Computed values

We ran r2SCAN+rVV10 on Ruddlesden-Popper Ba2ZrS4(110) with a tetragonal Ba2HfS4(110) overlayer, coincidence cell 2 and found that its work of separation is 1.29 J/m², its shortest distance across is 2.47 Å and its interface dipole is 0.0478 eV.
When ZrSe3 on SnS2 is calculated with r2SCAN+rVV10, the binding energy is 14.1 meV/Å², the spacing is 3.47 Å and the interface dipole is -0.0654 eV.
When monoclinic HfO2(10-1) with a tetragonal TiAl3(112) overlayer is calculated with r2SCAN+rVV10 (remark: this method failed a lab check: work of separation), the work of separation is 1.32 J/m².
We ran r2SCAN+rVV10 on I41md TaAs(101) on F-43m GaSb(110) and found that its shortest distance across is 2.56 Å and its interface dipole is 0.521 eV.
We ran a dielectric-dependent hybrid with spin–orbit coupling on the YInO3/KTa0.5Nb0.5O3 interface (substrate: YInO3(001)) and found that its hole barrier from the first layer into the second is 0.0243 eV, its calculated first layer's gap is 4.80 eV and its calculated second layer's gap is 3.25 eV.
When Ti14Sn2O3 (C2/m) is calculated with r2SCAN meta-GGA, the volume is 15.2 Å³/atom.
When R-3 La4Ti3O12(10-14) on P-4m2 AlInP2(001) [zincblende (100)] is calculated with r2SCAN+rVV10 with HSE06 band edges, the valence offset (film less substrate) is -2.75 eV and the conduction offset (film less substrate) is -0.440 eV.
We ran r2SCAN+rVV10 with HSE06 band edges on a PtSeS/ZrSSe van der Waals heterostructure and found that its electron barrier from the lower sheet into the upper is 0.347 eV.
We ran r2SCAN+rVV10 on monoclinic ZrO2(110) with a rhombohedral RbHoSe2(10-14) overlayer and found that its work of separation is 0.716 J/m², its shortest distance across is 2.20 Å and its interface dipole is 0.138 eV.
We ran r2SCAN+rVV10 on LiGa2VN4 (Pmn2_1) (partner: Ag(001)) and found that its work of adhesion to Ag(001) by r2SCAN+rVV10 is 1.03 J/m², its wetting ratio with Ag(001) by r2SCAN+rVV10 is 0.40 and its energy of the interface with Ag(001) by r2SCAN+rVV10 is 1.75 J/m².
When P42/mnm MoO2(100) on Pmc21 AlGaN2(100) [wurtzite (11-20)], fit 2 is calculated with r2SCAN+rVV10 with HSE06 band edges (remark: this method failed a lab check: a barrier's change between two metals on one substrate), the electron barrier is 2.30 eV and the hole barrier is 2.09 eV.
We ran r2SCAN+rVV10 on the MoC(10−11)/W(110) interface and found that its work of separation is 4.72 J/m², its work of adhesion (at most twice the metal's surface energy) is 4.72 J/m², its contact angle is 78.0 degrees and its spacing is 2.16 Å.
When Fm-3m Al(111) on P21/c La2SiO5(100) is calculated with r2SCAN+rVV10, the shortest distance across is 1.83 Å and the interface dipole is 2.32 eV.
When Ruddlesden-Popper barium orthostannate is calculated with DD-r2SCANH with spin-orbit coupling, the calculated band gap is 5.54 eV.
We ran r2SCAN+rVV10 on cubic GaP(110) with a hexagonal ZnO(11-20) overlayer, coincidence cell 2 and found that its work of separation is 0.849 J/m², its shortest distance across is 1.69 Å and its interface dipole is -0.678 eV.
When a Ti3P(111) slab (Pnma) is calculated with DFT (PBEsol), the surface energy is 2.38 J/m2.